Calculated properties

Within MGGAC, the (110) surface of Y-Rh-Pd-In compound YRhPdIn [F-43m] (slab thickness = 9.4 Å) is found to have a work function of 3.70 eV.
The (100) surface of Zr-In compound Zr<sub>5</sub>In [Cmmm] (slab thickness = 6.6 Å) was studied in hybrid DFT (HSE06), where its work function equals 3.73 eV.
The (100) surface of ZrGa2Al [I-4m2] (7.7 Å film) was studied in hybrid DFT (HSE06), where its work function equals 4.33 eV.
Within vdW-DF-C09, the (101) surface of Hf-Zr-Zn compound HfZr<sub>2</sub>Zn<sub>3</sub> [P4/mmm] (slab thickness = 12.4 Å) is found to have a work function of 3.40 eV.
Within DFT (r2SCAN), the (110) surface of gold tin germanide (Au<sub>3</sub>Sn<sub>2</sub>Ge<sub>2</sub>) [C2/m] (slab thickness = 11.3 Å) is found to have a work function of 4.48 eV.
A V<sub>Sn</sub><sup>0</sup> center (site 2 of 2) in a sheet of hafnium niobium tin sulfide (HfNbSn<sub>2</sub>S<sub>8</sub>) (calculated in a cell of 36 atoms) was studied in DFT-PBEsol (remark: doubtful), where its work function equals 6.22 eV.
The (100) surface of Sr-Mg-In-Sn compound SrMg<sub>2</sub>InSn [I4mm] (slab thickness = 11.7 Å) was studied in AM05 (remark: doubtful: the k-mesh, or the interpolation on it, may be too coarse), where its work function equals 2.94 eV.
Within DFT-PBEsol, a (11-20)-oriented film of Pt-Ag compound Pt<sub>2</sub>Ag (~12 Å thick ({110} of the parent cubic lattice), outermost Ag replaced by Au) is found to have a work function of 5.29 eV.
Within HSE06+D3(BJ), a two-dimensional crystal of niobium selenide (Nb<sub>3</sub>Se<sub>2</sub>) [I4/mmm] (3-layer stack) (remark: doubtful) is found to have a work function of 3.98 eV.
Within TM, the (110) surface of Ti-Nb-W-Al compound TiNbWAl [P4mm] (slab thickness = 4.6 Å) is found to have a work function of 4.70 eV.
The (0001) surface of Fe2Ni7 [P-31m] (18.1 Å film) was studied in DFT (r2SCAN), where its work function equals 4.85 eV.
Within hybrid DFT (HSE06), the (001) surface of hafnium antimonide (Hf<sub>2</sub>Sb) [I4/mmm] (slab thickness = 9.4 Å) is found to have a work function of 4.18 eV.
Within DFT-PBEsol, the (10-10) surface of Ti6InSb2 [P-62m] (18.8 Å film) is found to have a work function of 4.02 eV.
Within DFT (r2SCAN), the (10-10) surface of YbCuBi [P63mc] (15.9 Å film) is found to have a work function of 4.05 eV.
The (110) surface of strontium yttrium oxide (SrYO) [C2/m] (slab thickness = 7.8 Å) was studied in DFT (r2SCAN), where its work function equals 2.54 eV.
Within DFT-PBEsol, the (100) surface of CaY2As2 [P4/mbm] (7.8 Å film) is found to have a work function of 3.34 eV.
The (11-20) surface of La-Ag-In compound La<sub>2</sub>AgIn<sub>3</sub> [P3m1] (slab thickness = 9.8 Å) was studied in MGGAC, where its work function equals 3.81 eV.
Within r²SCAN+D3(BJ), the (10-10) surface of yttrium gold oxide (YAuO<sub>2</sub>) [R-3m] (slab thickness = 10.2 Å) is found to have a work function of 4.63 eV.
The (110) surface of Ru-Rh-Pd compound RuRh<sub>2</sub>Pd [P4/mmm] (slab thickness = 5.7 Å) was studied in optB88-vdW, where its work function equals 5.01 eV.
The (10-10) surface of Pt-Pd compound Pt<sub>2</sub>Pd<sub>7</sub> [P-62m] (slab thickness = 6.6 Å) was studied in vdW-DF-cx, where its work function equals 5.52 eV.
Within vdW-DF3-opt2, the (010) surface of Ni-Cu-Al compound NiCu<sub>2</sub>Al<sub>2</sub> [Cm] (slab thickness = 5.3 Å) is found to have a work function of 4.62 eV.
The (110) surface of Hf-Zr-Co-Ni compound HfZrCoNi [Amm2] (slab thickness = 6.3 Å) was studied in DFT-PBEsol, where its work function equals 4.08 eV.
Within r²SCAN+D3(BJ), the (100) surface of HfGe<sub>2</sub>BiO<sub>8</sub> [I-4m2] (slab thickness = 3.4 Å) (remark: doubtful) is found to have a work function of 7.23 eV.
The (010) surface of Cu2GeTe3 [Imm2] (12.6 Å film) was studied in r²SCAN+SOC, where its work function equals 4.65 eV.